DFT results

NaCl-type indium arsenide, neutral arsenic monovacancy, simulation box of 32 atoms / r²SCAN+SOC / DOS within ~0.4 eV of E$_F$: 0.416 states/eV per atom
molybdenum mononitride (P6$_3$/mmc), oxygen-on-nitrogen substitution, dopant: O, 25% / r2SCAN / DOS within ~0.4 eV of E$_F$: 0.552 states/eV per atom
CrRh3 (Pm-3m), Pt substituting for Rh, 4.17% Pt / PBEsol / DOS within ~0.4 eV of E$_F$: 0.989 states/eV per atom / spin polarization near E$_F$: 33.87 % / total spin moment per cell: 9.88 μB / largest single-site spin moment (m$_{max}$): 1.803 μB
Ti2WNb2C5 (R3m) / r²SCAN+SOC / DOS within ~0.4 eV of E$_F$: 0.311 states/eV per atom
intermetallic RuRh$_7$ (Fm-3m), neutral rhodium monovacancy (next to 10 Rh and 2 Ru), simulation box of 32 atoms / r2SCAN / DOS within ~0.4 eV of E$_F$: 1.300 states/eV per atom
AsSbSe$_2$Y$_4$ (P2/m) / r2SCAN / DOS within ~0.4 eV of E$_F$: 0.356 states/eV per atom
FeNbF6 (Fm-3m) / r²SCAN+rVV10 (remark: doubtful: the run may have ended in a false, metastable or unconverged electronic or spin state) / DOS within ~0.4 eV of E$_F$: 0.558 states/eV per atom / spin polarization near E$_F$: -100 %
intermetallic MgNiIn$_5$ (P4/mmm), calcium-on-magnesium substitution, 1 of 4 replaced / r2SCAN / DOS within ~0.4 eV of E$_F$: 0.401 states/eV per atom
intermetallic WMoRuIr (Pmmm), neutral iridium monovacancy, simulation box of 32 atoms / r²SCAN+SOC / DOS within ~0.4 eV of E$_F$: 0.745 states/eV per atom
intermetallic Y$_2$IrNi (Fm-3m) / mBEEF / DOS within ~0.4 eV of E$_F$: 0.539 states/eV per atom
cubic BaMoO$_3$, cerium-on-barium substitution, dopant: Ce, 12.5% / HSE06 / DOS within ~0.4 eV of E$_F$: 0.348 states/eV per atom
intermetallic CoPt$_3$ (Pm-3m), germanium-on-platinum substitution, 1 of 24 replaced / HSE12 / DOS within ~0.4 eV of E$_F$: 0.425 states/eV per atom / spin polarization near E$_F$: 1.07 % / total spin moment per cell: 24.74 μB / largest single-site spin moment (m$_{max}$): 2.555 μB
Au8CuSn2 (Immm) / PBEsol / DOS within ~0.4 eV of E$_F$: 0.337 states/eV per atom
intermetallic Ba$_2$Mg$_3$Al (R-3m), tin-on-aluminum substitution, 1 of 4 replaced / WC / DOS within ~0.4 eV of E$_F$: 0.798 states/eV per atom
intermetallic Mg$_3$Ag$_2$Al$_7$ (R-3m), germanium-on-aluminum substitution (7-fold site), 1 of 28 replaced / PBEsol (remark: doubtful) / DOS within ~0.4 eV of E$_F$: 0.340 states/eV per atom
BaGa (P63/mmc), neutral Ga vacancy, 24-atom cell / PBEsol (remark: doubtful) / DOS within ~0.4 eV of E$_F$: 0.856 states/eV per atom